Crystal; Symmetry; Case; Method; Remark; Result
YSc2InN4; I4/mmm; +6.75% shear strain between [110] and [001]; PET-MAD-S 1.6+D3(BJ) (machine-learned potential); -; "energy relative to the unstrained cell 22.57 meV/atom; shear stress 8.677 GPa"
GeSi4C5; I-4, #82; -; GGA-PBEsol; without LO-TO splitting; highest zone-center phonon 843 cm⁻¹
Sc3InN4; R-3m; -1% biaxial strain in the (0001) plane; LAK; -; electron effective mass 0.47 electron masses
Mn2AlO4; Imma, #74; -; SCAN; -; "density of states within about 0.4 eV of the Fermi level 0.332 states/eV per atom; largest spin moment on one atom 4.130 μB"